Calculated properties

At the one-shot HSE06 on r²SCAN+rVV10 orbitals and geometries level, a free-standing (101) slab of polar orthorhombic (Pca21) HfO₂ with 8 cation layers (1×2 slab, polar c axis, 1 added F⁻ at the positive face and as many F on O sites at the negative face per 73 Å² cell) (remark: not checked against measurements; the k-mesh can miss a band edge) shows an ionization energy I at the face with positive polarization charge of 6.34 eV, an ionization energy of the negative polar surface of 7.82 eV, a χ (P⁺ surface) of 2.13 eV, an electron affinity of the negative polar surface of 3.61 eV and a calculated band gap E_g (counting any surface states) of 4.2 eV.
According to transition-state theory on ωB97M-V//r²SCAN+rVV10, the reaction AsH2C(CH3)3(g) → AsHC(CH3)3* + H* (dissociative adsorption; AsHC(CH3)3 goes to the Al atom and H to the As atom) at two bonded surface atoms (bare Al and bare As) on clean (110)-oriented AlAs surface (1.36 nm² surface cell) (remark: r2SCAN+rVV10 missed its lab check on barriers) has a log k (base 10, s⁻¹) referenced to the adsorbed state, T = 400 °C of 1.8, a log k (base 10, s⁻¹) referenced to the adsorbed state, T = 550 °C of 3.9 and a log k (base 10, s⁻¹) referenced to the adsorbed state, T = 700 °C of 5.3.
According to harmonic transition-state theory on rev-vdW-DF2, the reaction SiCH₃(a) → CH₃(a) + Si(a) on TaSi₂(101̄2) (Si termination) (remark: this method missed its lab check on barriers) has a log10 k_f(200 °C) in s⁻¹ of -4.2, a log10 k_f(300 °C) in s⁻¹ of -1.3, a log10 k_f(400 °C) in s⁻¹ of 0.8 and a lg(k_rev/s⁻¹) at 300 °C, site-normalised, unit coverages of 1.7.
At the r²SCAN + T-matrix and Boltzmann transport level, Li at an interstitial site in beta-Ga₂O₃ (charge state +1, free-carrier scattering neglected, defect concentration 1×10²⁰ cm⁻³, lattice parameters b < c < a) (remark: this method missed its lab check on dopants that give free carriers; the defect's scattering is probably a little low) shows a κ_ph (∥ a, 300 K) of 12.6 W m-1 K-1, a lattice thermal conductivity along the b axis at 300 K of 19.9 W m-1 K-1 and a phonon thermal conductivity normal to the (001) plane at 300 K of 16.3 W m-1 K-1.
At the r²SCAN+rVV10 level, Zn+Ta co-substituted GaN in the zinc blende structure (cation site fractions: Zn 4.17%, Ta 2.08%) (unstressed, disorder represented by a single Ga₄₅Zn₂TaN₄₈ quasirandom cell) (remark: not checked against measurements) shows an a-axis lattice parameter of 4.502 Å.
At the r²SCAN+rVV10 level, an N atom (in C9H17N2Zr; bonded to 2 C and Zr; N-C 1.44 to 1.46 Å, N-Zr 2.05 Å) of reacted ZrCp(NMe2)3 (split into C9H17N2Zr (on O) and C2H6N (on Si)) on dehydrated a-SiO₂ (strained, exposed Si sites, 1.4 free OH nm⁻²) (coverage = 0.69/nm2) (remark: one small patch, and a learned potential made the glass; the surface is metastable, as it has a lower form; other products may be lower) shows a vertical position with respect to the top non-H surface atom prior to adsorption of 2.6 Å.
At the LAK + Landauer transport level, the Σ3 (77-5)/(-1 -1 11)[1-10] asymmetric tilt grain boundary in rock-salt TiN (remark: the same calculation in r2SCAN missed its lab check on pure metals' clean boundaries) shows an area-normalized resistance of 1.97 fΩ m², a mean reflection coefficient for electrons arriving from the (775̄) grain of 72.6 %, a mean reflection coefficient for electrons arriving from the (1̄ 1̄ 11) grain of 68.7 % and a Landauer conductance per unit cross-sectional area of 0.3595 ×10¹⁵ S/m².
At the harmonic transition-state theory on r²SCAN+rVV10//rev-vdW-DF2 level, the reaction Ti(N(CH3)2)4* → Ti(N(CH3)2)3* + N(CH3)2* on Si-terminated C54-TiSi2(111) precovered with 8.8 Si per nm² (surface cell area 1.82 nm²) (remark: the same calculation in rev-vdW-DF2 missed its lab check on clean surfaces' barriers; the barrier may be far too high, as the path may not begin at the reactant's lowest pose; the search may have missed a lower arrangement of the layer; DFT didn't follow the whole path) shows a log10 k_f(200 °C) in s⁻¹ of 3.1, a log10 k_f(300 °C) in s⁻¹ of 4.9, a log10 k_f(400 °C) in s⁻¹ of 6.3 and a log10 of the reactive sticking probability at 300 °C of -0.3.
At the transition-state theory on ωB97M-V//r²SCAN+rVV10 level, the reaction In(CH3)3(g) → In(CH3)2* + CH3* (dissociative adsorption; In(CH3)2 goes to the N atom and CH3 to the Ga atom) at two bonded surface atoms (bare Ga and bare N) on clean (112̄0)-oriented GaN surface (1.14 nm² surface cell) (remark: r2SCAN+rVV10 missed its lab check on barriers; a lower path may exist) shows a log k (base 10, s⁻¹) referenced to the adsorbed state, T = 700 °C of 11.5, a log k (base 10, s⁻¹) referenced to the adsorbed state, T = 900 °C of 11.9 and a log k (base 10, s⁻¹) referenced to the adsorbed state, T = 1100 °C of 12.1.
At the HSE06 on r²SCAN+rVV10 geometries level, Al substituting for Zr at the 180° domain wall on (010) in ferroelectric orthorhombic (Pca2_1) ZrO₂ (Pbca-like wall, tetragonal mode reversed, polar layers in registry, charge state -1, defect at (0, 0, 0) in the nonpolar parent cell, one defect per 54 Å² of wall) (remark: not checked against measurements; uncorrected for its images' field, which can attract the wall) shows a defect–domain-wall binding energy (positive = attractive) of 0.001 eV and a defect energy offset between the two domains, magnitude of 0.037 eV.
According to rev-vdW-DF2, the surface reaction CCHCHCO_ads → CCHCHC_ads + O_ads on Rh(111) with 6.0 × 10¹⁴ cm⁻² of preadsorbed O (surface cell area 1.01 nm²) (remark: this method missed its lab check on clean surfaces' barriers; the layer rearranges into a higher form than its reference, and a lower one may exist) has a forward barrier E_a,fwd, referenced to the adsorbed reactant of 2.09 eV, an E_TS − E(separately adsorbed products) of 1.60 eV and a change in transition-state energy from the clean surface, with both energies relative to the gas of 1.30 eV.
According to LAK on r²SCAN geometries, a Zn atom (bonded to 4 O; 3.42 Å from the defect) at an O vacancy (charge +2; the missing O was bonded to 4 Zn; nearest metals Zn at 2.2 Å, Zn at 2.6 Å, Zn at 3.0 Å, Ga at 3.1 Å and Zn at 3.2 Å) in amorphous Ga-Zn-O with Ga:Zn = 1:2 (remark: such values missed their lab check; a learned potential made the glass) has a ⁶⁷Zn NMR quadrupolar coupling parameter C_Q of 18.2 MHz.
According to PBE0-D3(BJ)//ωB97X-D3(BJ), the reaction BHFCl(g) + e⁻ → BHCl⁺(g) + F(g) + 2e⁻ (remark: not checked against measurements) has a thermochemical threshold at 0 K of 14.75 eV.
At the RPBE + Boltzmann transport level, Li2PdAl [F-43m] (remark: the same calculation in r2SCAN missed its lab check) shows an electron mean free path at 295 K, ρλ/ρ_ph of 10.7 nm and a current-weighted mean electron scattering length λ_mfp at 295 K of 11.3 nm.
At the DFT (r2SCAN) level, N on O's site next to interstitial H in bixbyite In2O3 [Ia-3] (charge 0, C1 symmetry, local vibrational mode: the highest of 4, mainly a stretch of N-H) shows a harmonic frequency of 3330 cm^-1, a harmonic vibrational frequency of the deuterated defect (H → D) of 2430 cm^-1 and a harmonic frequency ω with nitrogen-15 substituted for the defect's nitrogen-14 atom of 3323 cm^-1.
At the harmonic transition-state theory on rev-vdW-DF2 level, the reaction CHCN* → CH* + CN* on Si-terminated NiSi2(111) (remark: this method missed its lab check on barriers) shows a log10 k_f(200 °C) in s⁻¹ of -5.9, a log10 k_f(300 °C) in s⁻¹ of -2.6, a log10 k_f(400 °C) in s⁻¹ of -0.3 and a lg(k_rev/s⁻¹) at 300 °C, site-normalised, unit coverages of 3.8.
At the B2GP-PLYP-D3(BJ)//ωB97X-D3(BJ) level, gaseous Cu(O2CH)2 (name: bis(formato)copper) (remark: not checked against measurements) shows a vertical ionization potential of 9.86 eV and an AIE of 9.58 eV.
According to RPBE//rev-vdW-DF2, the reaction RuCp2(g) + 9 O2(g) → Ru(s) + 8 CO2(g) + 2 CO(g) + 5 H2(g) (remark: this method missed its lab check, putting depositions too far uphill) has a reaction energy without zero-point or thermal corrections of -33.90 eV, a Gibbs reaction energy at 200 °C, all gases at 1 bar each of -37.56 eV, a Gibbs reaction energy at 300 °C, all gases at 1 bar each of -38.18 eV and a Gibbs reaction energy at 400 °C, all gases at 1 bar each of -38.81 eV.
At the LAK on r²SCAN geometries level, an O atom (bonded to 1 In, 2 Ga and 1 Zn at 1.89 to 2.35 Å) in low-density non-crystalline InGaZnO₄ (mass density 5.24 g/cm³) (quenched sample no. 5, free of defects) (remark: such values missed their lab check; a learned potential made the glass) shows a C_Q (e²qQ/h) of ¹⁷O of -2.46 MHz.
At the r²SCAN ΔSCF on r²SCAN+rVV10 geometries level, a C atom (in C6H15O3Si; bonded to 2 H, O and C; C-O 1.44 Å, C-C 1.51 Å; one of 2 alike) of reacted Si(OEt)4 (split into C6H15O3Si (on W) and C2H5O (on W)) on clean (110) surface of tungsten (coverage = 0.88/nm2) (remark: its lab check passed, but had no case like this; other products may be lower) shows an E_B(C 1s) (E_F = 0, calibrated to one experimental line) of 286.29 eV.
At the r²SCAN + a Boltzmann size-effect model level, NiAs-type NiBi ((101̄1)-oriented single crystal, current in the (101̄1) plane at 90° to [1̄21̄0], completely diffuse boundary scattering at the surfaces) (remark: not checked against measurements; its bulk resistivity comes from a calculation that missed its lab check) shows a resistivity of a 5 nm wide square wire at 295 K of 33.4 micro-ohm cm, a resistivity of a 10 nm wide square wire at 295 K of 22.1 micro-ohm cm and a resistivity of a 20 nm wide square wire at 295 K of 16.4 micro-ohm cm.
According to DFT (r2SCAN), wz-AlN with Sc on 33.3% of all cation sites, added plane by plane to adjacent (0001) layers (Al₃₂Sc₁₆N₄₈ cell at its equilibrium lattice parameters) (remark: the same calculation in r2SCAN+rVV10 missed its lab check) has a thickness-extensional coupling factor squared, k_t² of 8.3 %.
At the r²SCAN+rVV10 level, HfO₂:(Y,Ta) in the polar Pca2₁ phase, on 12.5% and 12.5% of cation sites respectively (stress-free, one SQS (Hf₂₄Y₄Ta₄O₆₄), homogeneous switching, polar layers become spacers and spacers become polar) shows an average anion displacement during polarization switching, measured against the cations of 0.566 Å and an effective charge per anion over the polarisation reversal path of -1.95 e.
At the r²SCAN+rVV10 level, wz-Al₀.₆₇Sc₀.₃₃N with a cation-site Y concentration of 8.33% (Al₂₈Sc₁₆Y₄N₄₈ SQS (one configuration), (0001) film strained biaxially by -1%, homogeneous +P to -P or reverse switching through the layered hexagonal structure) (remark: not checked against measurements) shows a ferroelectric switching energy barrier of 288.7 meV per formula unit and an end-point energy difference of the switching path (final minus initial) at fixed dopant arrangement of 5.3 meV per formula unit.